Computed values

Task: estimate the LDA result for intermetallic Ni<sub>4</sub>MnFe<sub>3</sub> [I4/mmm].
Answer: average volume per atom 10 A^3/atom

Q: What does HSE06 give for a neutral Ti-on-S antisite (3-fold site) in a sheet of TiS<sub>3</sub> (titanium sulfide) (32-atom cell) (remark: doubtful)?
A: The ionization potential is 5.2 eV.

Task: estimate the vdW-DF-C09 result for the (100) surface plane of intermetallic CrIr<sub>3</sub> [Pmmn] (8.5 Å film).
Answer: magnetization M 0.2 μB per atom

Q: What does r2SCAN give for the (010) surface plane of intermetallic Ta<sub>5</sub>Co [Cmmm] (6.6 Å film)?
A: The computed energy gap is 0.0 eV.

Task: estimate the r2SCAN result for PdZn8 [I4/mmm].
Answer: N(E) within ~0.4 eV of E<sub>F</sub> 0.245 states/eV per atom

Task: estimate the r2SCAN result for a sheet of Zr2SSe3.
Answer: ionization potential 6.1 eV

Task: estimate the DD-RSH-CAM result for a neutral Au vacancy in KAuC<sub>2</sub> (potassium gold carbide) [P4/mmm] (32-atom cell).
Answer: computed largest eigenvalue gap in the neighborhood of the Fermi level 2.399 eV, computed gap between the highest occupied and lowest unoccupied levels 0.937 eV, total spin magnetic moment of the cell 1 μB and maximum atom-resolved spin moment 0.205 μB

Q: What does rSCAN give for RhAsP [P2<sub>1</sub>]?
A: The electron effective mass is 1.60 mₑ.

Q: What does HSE06 give for a Si-on-As substitution in Y<sub>4</sub>AsSb<sub>3</sub> [Cmmm] (1 in 4)?
A: The N(E) within ~0.4 eV of E<sub>F</sub> is 0.139 states/eV per atom.

Q: What does PBEsol+D3(BJ) give for the (100) surface plane of K<sub>2</sub>MgSnTe<sub>4</sub> (potassium magnesium tin telluride) [I-42m] (12.8 Å film)?
A: The ionization potential is 5.5 eV.

Q: What does PET-OMat-S (machine-learned potential) give for cubic double perovskite Cs<sub>2</sub>KInCl<sub>6</sub>?
A: The formation energy is -1.9 eV atom⁻¹.

Q: What does PBEsol give for a Sb-on-Si substitution in Mg<sub>2</sub>YSi<sub>2</sub> (magnesium yttrium silicide) [P2/m] (1 in 12)?
A: The substitutional energy is 0.4 eV.

Q: What does r2SCAN give for the (001) surface plane of TaTi<sub>2</sub>O<sub>6</sub> (tantalum titanium oxide) [P4<sub>2</sub>/mnm] (17.9 Å film)?
A: The computed energy gap is 0.2 eV.

Task: estimate the PBEsol result for the (100) surface of Sr3AsSb [Pmmn] (9.5 Å film).
Answer: ionization potential 3.1 eV

Q: What does HSE06 give for Pb<sub>4</sub>SnSe<sub>4</sub>Te [Cm]?
A: The minimum nearest-neighbour distance is 3.016 Å.

Task: estimate the DD-r²SCANH result for Re substituting for Zn in ZnWO4 [P2/c] (1 in 4).
Answer: computed largest eigenvalue gap in the neighborhood of the Fermi level 1.893 eV, computed gap between the highest occupied and lowest unoccupied levels 0.905 eV, total spin magnetic moment of the cell 1 μB and maximum atom-resolved spin moment 1.868 μB

Task: estimate the r2SCAN result for a vanadium-on-Mn substitution in Mn<sub>2</sub>FeGaN (manganese iron gallium nitride) [P4/mmm] (1 in 12).
Answer: N(E) within ~0.4 eV of E<sub>F</sub> 0.733 states/eV per atom, spin polarization ratio near the Fermi energy -30.35 %, total spin magnetic moment of the cell 39.42 μB and maximum atom-resolved spin moment 2.816 μB

Task: estimate the PBEsol result for the (110) surface plane of Cs<sub>2</sub>SiH<sub>6</sub> [Fm-3m] (11.8 Å film).
Answer: E<sub>surf</sub> 0.2 J/m^2

Task: estimate the HSE06 result for the (100) surface of Au2Zn2In [I4/mmm] (9.2 Å film) (remark: doubtful: it includes the strain energy of another functional's geometry).
Answer: E<sub>surf</sub> 0.8 J/m^2

Q: What does PBEsol give for a Gd-on-La substitution (next to 4 Al and 7 Ga) in intermetallic La<sub>3</sub>Ga<sub>3</sub>Al [P-1] (1 in 12)?
A: The length of lattice vector a is 4.586 Å, the lattice parameter b is 5.929 Å, the c-axis lattice parameter is 13.72 Å, the doped-site bond distance d<sub>avg</sub>, averaged over the 11 nearest neighbours is 3.196 Å and the ΔV/V (per-atom volumes) is -1.164 %.

Q: What does HSE06 give for the (010) surface of Sc3NO3 [P21/m] (6.3 Å film)?
A: The mean NN distance is 2.010 Å, the vertical distance between the film's topmost and bottommost nuclei is 5.232 Å and the minimum nearest-neighbour distance is 1.974 Å.

Task: estimate the rSCAN result for Ba<sub>2</sub>Mg<sub>2</sub>BiSbH<sub>2</sub> [P2<sub>1</sub>/m].
Answer: average volume per atom 26 A^3/atom

Task: estimate the HSE06 result for the (001) surface of Y2GeAs [Cmcm] (4.0 Å film).
Answer: computed energy gap 0.4 eV

Q: What does LDA give for BaMnF6 [R-3m]?
A: The magnetization M is 0.4 μB per atom.

Task: estimate the PBEsol result for the (111) surface plane of Rb<sub>2</sub>ReI<sub>6</sub> (rubidium rhenium iodide) [Fm-3m] (13.0 Å film) (remark: not the ground state).
Answer: E<sub>surf</sub> 0.1 J/m^2

Task: estimate the rev-vdW-DF2 result for a slab model of the (001) surface of intermetallic Fe<sub>2</sub>Pd<sub>6</sub>Ag (about 8 Å thick (on the ordered crystal's own axes), with Ni for the outermost Fe).
Answer: magnetization M 0.4 μB per atom

Q: What does PBEsol give for a (110)-oriented surface of tetragonal Nb2WCrC2 [#99] (11.1 Å thick layer)?
A: The E<sub>surf</sub> is 2.5 J/m^2.

Q: What does HSE06 give for intermetallic Y<sub>6</sub>Co<sub>2</sub>Zn [Immm]?
A: The N(E) within ~0.4 eV of E<sub>F</sub> is 0.754 states/eV per atom.

Q: What does r2SCAN give for the (11-20) surface of MnHgTe2 [R-3m] (7.6 Å film)?
A: The WF is 4.6 eV.

Q: What does SCAN give for a neutral Mg vacancy in MgCdZn<sub>2</sub>O<sub>4</sub> (magnesium cadmium zinc oxide) [I-42m] (32-atom cell)?
A: The total spin magnetic moment of the cell is 2 μB and the maximum atom-resolved spin moment is 0.367 μB.

Q: What does PBEsol give for Hf<sub>4</sub>CN [I-4m2]?
A: The average volume per atom is 16 A^3/atom.

Task: estimate the PBEsol result for a Cd-on-Cu substitution in intermetallic TiNiCuZn [F-43m] (1 in 8).
Answer: N(E) within ~0.4 eV of E<sub>F</sub> 0.697 states/eV per atom